Calculated properties

## RhPd5 [P4/mmm], (110) surface, 3.9 Å film
TASK results
remark: doubtful
density of states within about 0.2 eV of the Fermi level: 1.840 states/eV per atom

## TiFePt₂, slab cut parallel to the (100) plane, ~8 Å slab cut parallel to the {110} planes of the tetragonal parent structure
DFT (PBEsol) results
remark: doubtful
density of states within about 0.2 eV of the Fermi level: 0.952 states/eV per atom
spin polarisation near the Fermi level: -49.66 %
largest spin moment on one atom: 3.030 μB

## AuIn(10-10) [P6₃/mmc], 7.4 Å slab
DFT-LDA results
remark: doubtful
density of states within about 0.2 eV of the Fermi level: 0.485 states/eV per atom

## Ta₂Te₂Se [C2/m]
SOGGA results
density of states within about 0.2 eV of the Fermi level: 0.406 states/eV per atom

## Ru6Al5P [Immm], (001) surface, 18.8 Å film
r2SCAN meta-GGA results
density of states within about 0.2 eV of the Fermi level: 0.700 states/eV per atom

## UBi₂(100) [P4/nmm], 4.4 Å slab
DFT-LDA results
remark: not the ground state
density of states within about 0.2 eV of the Fermi level: 3.732 states/eV per atom
spin polarisation near the Fermi level: 90.37 %
largest spin moment on one atom: 1.939 μB

## NbNi₂Al₃(110) [P4/mmm], 8.1 Å slab
DFT (PBEsol) results
density of states within about 0.2 eV of the Fermi level: 0.638 states/eV per atom

## NiAuSn₆(11-20) [R-3], 12.7 Å slab
r2SCAN meta-GGA results
density of states within about 0.2 eV of the Fermi level: 0.447 states/eV per atom

## Sc₄PdZnGa₂(11-20) [R-3m], 9.3 Å slab
r2SCAN meta-GGA results
density of states within about 0.2 eV of the Fermi level: 0.752 states/eV per atom

## Au5Ag [P-62m], (10-10) surface, 17.2 Å film
DFT (PBEsol) results
density of states within about 0.2 eV of the Fermi level: 0.303 states/eV per atom

## Fe₅B₂(100) [Cmmm], 5.8 Å slab
DFT (PBEsol) results
density of states within about 0.2 eV of the Fermi level: 0.888 states/eV per atom
spin polarisation near the Fermi level: -37.80 %
largest spin moment on one atom: 2.777 μB

## YPt₅Al₂(100) [I4/mmm], 4.1 Å slab
r2SCAN meta-GGA results
remark: doubtful
density of states within about 0.2 eV of the Fermi level: 0.492 states/eV per atom

## Pd2Zn3Al2 [C2/m], (001) surface, 12.6 Å film
DFT-LDA results
density of states within about 0.2 eV of the Fermi level: 0.379 states/eV per atom

## MgYAu₂Zn₂ [P-3m1]
r2SCAN meta-GGA results
density of states within about 0.2 eV of the Fermi level: 0.430 states/eV per atom

## Sc₂CoSiGe(010) [C2/m], 7.9 Å slab
GAM results
density of states within about 0.2 eV of the Fermi level: 1.006 states/eV per atom

## VMoRu [P4/nmm], (001) surface, 9.2 Å film
r2SCAN meta-GGA results
density of states within about 0.2 eV of the Fermi level: 0.723 states/eV per atom

## FePt₄(100) [I4/m], 9.2 Å slab
HSE12s results
density of states within about 0.2 eV of the Fermi level: 0.481 states/eV per atom
spin polarisation near the Fermi level: -30.54 %
largest spin moment on one atom: 3.974 μB

## BaPt2Ga2 [P4/nmm]
DFT (PBEsol) results
density of states within about 0.2 eV of the Fermi level: 0.567 states/eV per atom

## BaSr₂Au₆, slab cut parallel to the (10-10) plane, thickness ≈ 7 Å, indexed as {11-20} in the underlying hexagonal cell
r2SCAN meta-GGA results
density of states within about 0.2 eV of the Fermi level: 0.254 states/eV per atom

## Ba₂SrZn₂Ga₂(11-20) [R-3m], 9.0 Å slab
DFT (PBEsol) results
density of states within about 0.2 eV of the Fermi level: 0.862 states/eV per atom

## Cr₂B(101) [I4/mcm], 11.4 Å slab
DFT (PBEsol) results
density of states within about 0.2 eV of the Fermi level: 0.951 states/eV per atom

## NiCuAl₃, slab cut parallel to the (11-20) plane, ca. 8 Å thick, outermost aluminum exchanged for magnesium
HSE06 hybrid DFT results
density of states within about 0.2 eV of the Fermi level: 0.339 states/eV per atom

## YZnNiGe₂ [I-4m2]
r2SCAN meta-GGA results
density of states within about 0.2 eV of the Fermi level: 0.222 states/eV per atom

## Y₃Pd₃Ag₂(10-11) [P6₃/mcm], 6.6 Å slab
HSE06 hybrid DFT results
density of states within about 0.2 eV of the Fermi level: 0.492 states/eV per atom

## Hf₆N₅(110) [C2/m], 13.7 Å slab
r2SCAN+rVV10 results
density of states within about 0.2 eV of the Fermi level: 0.393 states/eV per atom

## Cs₂TaBr₆(0001) [P-3m1], 12.5 Å slab
DFT-LDA results
density of states within about 0.2 eV of the Fermi level: 1.128 states/eV per atom

## KPtF₆(11-20) [R-3], 11.2 Å slab
DFT-LDA results
density of states within about 0.2 eV of the Fermi level: 1.350 states/eV per atom

## ordered Ge₂.₅Si₁.₅C(100) [Imm2], 7.2 Å slab
rev-vdW-DF2 results
density of states within about 0.2 eV of the Fermi level: 0.316 states/eV per atom

## CaCuBi(100) [P4/nmm], 11.3 Å slab
DFT (PBEsol) results
density of states within about 0.2 eV of the Fermi level: 0.187 states/eV per atom

## MgTa₄Rh₅ [P4/mmm]
DFT-LDA results
density of states within about 0.2 eV of the Fermi level: 0.806 states/eV per atom

## TiMnS4 [P2/m], sheet, 2 layers
DFT-LDA results
density of states within about 0.2 eV of the Fermi level: 0.288 states/eV per atom
spin polarisation near the Fermi level: -33.33 %
largest spin moment on one atom: 2.600 μB

## PtNiSi [P4/nmm]
r2SCAN-L results
density of states within about 0.2 eV of the Fermi level: 0.116 states/eV per atom